Simulation summary

Task: estimate the DFT-HSE06 result for near-interface V_N, Si3N4 on the polar faces of Al0.25Ga0.75N (d = 3.9 Å from interface 1 on the Al0.25Ga0.75N side, metal-polar Al0.25Ga0.75N (0001) contacting Si3N4, 4×Ga coordination) (remark: one site in one model; this method missed its lab check).
Answer: E_T,vert(+1→0) − E_V(Al0.25Ga0.75N) 3.70 eV, structural relaxation energy after vertical charging, q = +1 to q = 0 0.68 eV, E_T,vert(0→+1) − E_V(Al0.25Ga0.75N) 2.30 eV, structural relaxation energy after vertical charging, q = 0 to q = +1 0.71 eV and ΔQ (+1/0) 2.6 amu^½ Å

Q: What does PBEsol on r2SCAN geometries give for Sc solute in HfC (hafnium(IV) carbide) in Fm-3m (element-rich limits at μ_i = μ_i(pure element) or where a vacancy formation energy reaches zero, other compounds neglected) (remark: the same calculation in r2SCAN missed its lab check; this route is in doubt)?
A: The equilibrium E_a for Hf-vacancy-assisted diffusion from the ground-state site, Hf-rich is 13.24 eV and the C-rich equilibrium activation enthalpy of diffusion via V_Hf, with its most stable site as the zero of energy is 12.02 eV.

Q: What does rev-vdW-DF2 give for TiCl* → Ti* + Cl* on Al-terminated Al3Ti(110) with 10.7 C/nm² precoverage (supercell area of 1.4 nm²) (remark: the layer has a lower arrangement that the search missed; the surface itself rearranges; may include a further rebuilding of the surface)?
A: The titanium-chlorine distance in the activated complex (bond being broken) is 3.87 Å, the magnitude of the imaginary vibrational wavenumber at the saddle point, slab kept rigid is 52 1/cm and the change in forward activation energy on including zero-point energy is 0.00 eV.

Q: What does r2SCAN+rVV10 give for Sr-doped polar orthorhombic Hf0.5Zr0.5O2 (Pca2₁) with Sr on 3.12% of cation sites and charge-compensating vacancies on 1.56% of O sites (Zr16Hf15SrO63 SQS (one configuration), (111) film strained biaxially by +2%, collective polarization reversal, o-t-o path) (remark: the tetragonal structure is no minimum here, so the path may pass by others)?
A: The volume per cation at the transition state is 34.17 Å3 and the calculated band gap (at the transition state) is 4.36 eV.

Q: What does HSE06 on r2SCAN geometries give for an In atom (with a share of the trapped electrons; neighbours O at 2.17, 2.22, 2.24, 2.31 and 2.31 Å; nearest metal Ga at 2.66 Å; 3.66 Å from the defect) at interstitial H (charge -1; as a hydroxyl; nearest metals Ga at 2.4 Å, Ga at 2.6 Å, Ga at 2.7 Å, Ga at 2.7 Å and Ga at 2.8 Å) in amorphous In-Ga oxide (In:Ga = 1:5) (remark: such values missed their lab check, which had only other elements; a learned potential made the glass; metals trap two of the electrons, and in HSE06 such forms are almost never as stable as charge +1)?
A: The QCC C_Q for In-115 is -257 MHz and the quadrupolar asymmetry parameter η_Q is 0.52.

Q: What does DFT-r2SCAN give for a B–Mg defect pair (BC–MgC) in C (carbon) in Fd-3m (charge state 0, Cs symmetry, close to C3v)?
A: The mean separation of the defect's boron atom from 3 neighbouring carbon atoms is 1.514 Å and the total spin magnetic moment is 1 μB.

Task: estimate the harmonic transition-state theory on r2SCAN+rVV10//rev-vdW-DF2 result for *HCN → *CH + *N on the Si/Ti-terminated Ti5Si3(0001) facet (remark: the same calculation in rev-vdW-DF2 missed its lab check on barriers; run without spin, with rev-vdW-DF2's change with spin added; the program warned about an electronic state; an adsorbed atom has sunk below the surface).
Answer: common logarithm of the rate constant of the back reaction in s⁻¹ per site, at 300 °C and unit coverages -22.1

Q: What does PBE0-D3(BJ)/SMD//B3LYP-D4 with no outer waters give for the aqueous conversion of [Cu(C9H6NO)(H2O)4]⁺ (octahedral, doublet, ligand bound by 1 phenolic O and 1 ring N) to [Cu(C9H6NO)(H2O)3]⁺ (square pyramidal, doublet, ligand bound by 1 phenolic O and 1 ring N) (balanced by liquid water; ligand, in any protonation state: 8-hydroxyquinolinate) (remark: not checked against measurements)?
A: The standard Gibbs energy change at 25 °C is -3.6 kJ mol⁻¹.

Task: estimate the DD-r2SCAN result for C on Si's site next to Ti on Si's site in β-Si3N4 in P63/m (net spin 1 μB at charge -1 and 0 μB at charge -2, in a metastable form at charge -2) (remark: it has rearranged away from the named sites).
Answer: (2−/−) defect level above the top of the valence band 5.12 eV and (2−/−) defect level below the bottom of the conduction band 1.83 eV

Task: estimate the r2SCAN+rVV10 result for a surface Si atom (bonded to 2 Si, and to 2 O of the adsorbate; 0.4 Å above the adsorbate-free surface's top heavy atom) beside reacted acetylacetone (enol) (split into C5H7O2 (on Si) and H (on Si)) on adsorbate-free Si(111) (2×2) surface with adatoms and rest atoms (surface coverage 0.65 nm⁻²) (remark: the real surface's full reconstruction is left out; other products may be lower).
Answer: d_Si-Si 2.43 Å and length of the Si-O bond to the adsorbed species 1.74 Å

Q: What does LAK with a full core hole on r2SCAN geometries give for an O atom (neighbours Ga at 1.79 Å (which has 4 O), Ga at 1.96 Å (5 O), Zn at 1.97 Å (4 O)) in amorphous Ga-Zn oxide (Ga:Zn = 5:1) (defect-free, quenched sample 8, 1 eV broadening, energy scale calibrated to ZnO's measured peak) (remark: such values missed their lab check; a learned potential made the glass)?
A: The X-ray absorption onset E_onset at the O K edge (0.25 Mb criterion) is 532.44 eV, the spectral centroid E_c of the oxygen K-edge absorption in the range 528 to 548 eV is 538.49 eV, the oxygen K-edge absorption peak energy (1st of 2 peaks) is 534.1 eV and the energy position of oxygen K-edge XANES peak 2 of 2 is 538.7 eV.

Q: What does ωB97X-D3(BJ) give for the product complex of the gas-phase ligand exchange Rh(acac)(cod) + AlH(CH3)2 → RhH(cod) + Al(acac)(CH3)2 (singlet; acac: acetylacetonate, cod: 1,5-cyclooctadiene)?
A: The entropy with respect to the infinitely separated reactants (298 K, 1 bar) is -196.1 J/(mol K), the d(Rh–Al) of the additional bond between the reactants is 2.39 Å, the Rh-Al Mayer bond order (extra bond between the reactants) is 0.55, the d(Rh–C) of the additional bond between the reactants is 2.10 Å, the Rh-C Mayer bond order (extra bond between the reactants) is 0.74 and the net Hirshfeld charge on the first reactant moiety is 0.10 e.

Task: estimate the rev-vdW-DF2 on r2SCAN+rVV10 geometries result for the reaction Ga-O + H2S → Ga-SH + H-O of one molecule with one Ga-O bond in amorphous Ga2O3 (at one 1.85 Å bond picked as typical, with the attacked Ga bonded to 5 O, and the leaving O to 2 Ga at an angle of 126° to the bond) (remark: the same calculation in r2SCAN+rVV10 missed its lab check on reaction energies; a learned potential made the glass; other bonds change too; the search is unsure in glasses with a metal; the attacked bond doesn't fully break).
Answer: reaction energy ΔE referenced to the isolated molecule and the bare glass, negative if favorable 0.87 eV

Task: estimate the transition-state theory on HSE06-D3(BJ)//r2SCAN+rVV10 with a ωB97M-V cluster correction result for the etch step (*O)3Si(OCH3) + HF(g) + H2O(g) → (*O)3SiF + CH3OH(g) + H2O(g) (HF replacing OCH3, with H2O as the proton's relay) on α-cristobalite SiO2(101) with 4.9 OCH3 per nm² (cell area 1.63 nm²) (remark: r2SCAN+rVV10 missed its lab check on barriers).
Answer: base-10 logarithm of the first-order rate constant in s⁻¹ for reaction of the adsorbed reactant at 25 °C -5.0, base-10 logarithm of the first-order rate constant in s⁻¹ for reaction of the adsorbed reactant at 250 °C 1.9 and base-10 logarithm of the first-order rate constant in s⁻¹ for reaction of the adsorbed reactant at 600 °C 5.5

Task: estimate the LAK on r2SCAN geometries result for an O atom (bonded to 2 In and 2 Zn at 1.98 to 2.21 Å) in amorphous In-Ga-Zn oxide (In:Ga:Zn = 2:1:3) (defect-free, quenched sample 6) (remark: such values missed their lab check; a learned potential made the glass).
Answer: ¹⁷O quadrupole coupling C_Q (eQV_zz/h) 1.16 MHz

Q: What does RPBE on rescaled rev-vdW-DF2 geometries give for B/Rh(100) (1.7 B/nm², most stable site) (remark: the same calculation in rev-vdW-DF2 missed its lab check on pure metals)?
A: The B chemisorption energy (gas ref. BH3 − 3/2 H2, exothermic negative) is -2.10 eV.

Task: estimate the PBEsol on r2SCAN+rVV10 geometries result for a free-standing (111) film of 5 cation layers cut from non-polar orthorhombic (Pbcn) Hf0.5Zr0.5O2 (indexed on a 4.9 × 5.7 × 5.2 Å cell, Hf and Zr in alternate planes, in-plane lattice relaxed, with areas as cut, bare) (remark: not checked against measurements; the film left that phase as it relaxed, and what it became depends on the search).
Answer: surface excess energy per unit area relative to the parent crystal, averaged over both sides 0.614 J/m², total energy relative to the bulk m-phase (P21/c) 331.4 meV per cation and absolute vacuum-level difference between the two surfaces 0.01 eV

Q: What does r2SCAN+rVV10 on rescaled r2SCAN geometries give for Cl at a vacancy trap on the Ti sublattice of Ti2N (dititanium nitride) in P42/mnm (Cl with 5 Ti and 4 N neighbors) (remark: not checked against measurements; the lowest interstitial has a host atom off its site, which may take a high barrier to reach; in the undisturbed crystal it would dissolve less, bind to vacancies more strongly and perhaps move faster)?
A: The vacancy trapping energy of interstitial chlorine neglecting zero-point energy (positive when trapping is favorable) is 2.58 eV and the Cl–vacancy binding energy (relative to interstitial Cl, positive for attraction, with r2SCAN ZPE correction) is 2.60 eV.

Q: What does DFT-HSE06 give for Ta incorporated on the Si sublattice (TaSi) in zinc-blende Si0.5Ge0.5 (an ordered alloy, charge 0, spin 1/2, about D2d symmetry, nucleus: Ge with 3 Si at 2.39 to 2.40 Å and 1 Ta at 2.53 Å, 2.53 Å from the atom with the most spin, mean of 4 alike)?
A: The spin density integrated over the atom's Voronoi cell is 0.015 electrons, the integrated s spin density inside the atomic PAW sphere is -0.004 electrons, the spin-up minus spin-down p occupation in the atom's PAW sphere is -0.015 electrons and the integrated d spin density inside the atomic PAW sphere is 0.007 electrons.

Q: What does HSE06 ΔSCF on r2SCAN geometries give for an O atom (neighbours Ga at 1.89 Å (which has 5 O), Zn at 1.90 Å (4 O), Zn at 1.91 Å (5 O); 3.95 Å from the defect) at an O vacancy (charge 0; the missing O was bonded to 1 In and 3 Zn; nearest metals Zn at 1.5 Å, In at 1.9 Å, Zn at 2.3 Å, Zn at 2.5 Å and Zn at 3.7 Å) in amorphous mixed oxide of indium, gallium and zinc in the atomic proportions 2:1:2 (remark: not checked against measurements; a learned potential made the glass)?
A: The O 1s BE shift vs. mean O BE of the defect-free film is -0.48 eV.

Q: What does ωB97X-D3(BJ) give for the reactant complex of the gas-phase abstraction CuCl + GeH3 → Cu + GeH3Cl (spin doublet)?
A: The spin density summed over the first reactant's atoms is 0.29.

Task: estimate the TASK result for missing O atom near the interface of an Al2O3 film on Ge(001) (depth 0.4 Å in a-Al2O3 from interface 1, top Ge(001) face/Al2O3, site bound to 2 Ge and 1 Al) (remark: one site in one model; shallow levels aren't counted).
Answer: charge state of lowest formation energy over the whole Ge band gap 0.00 e

Q: What does r2SCAN with semicore states give for an O atom (bonded to 3 In at 2.05 to 2.21 Å) in amorphous In-Zn oxide (In:Zn = 1:1) (defect-free, quenched sample 7) (remark: such values missed their lab check; a learned potential made the glass)?
A: The ¹⁷O quadrupole coupling C_Q (eQV_zz/h) is 5.15 MHz.

Q: What does DFT-r2SCAN give for C54 TiSi2 with Zr substituted on Ti sites at the (113) twin boundary (Ti-site substitution at a distance of 1.2 Å from the boundary plane, 0.72 nm² per solute atom, lattice parameters ordered a < b < c) (remark: not checked against measurements)?
A: The segregation energy from substitutional solution in the TiSi2 bulk (negative when the solute is bound) is -0.33 eV.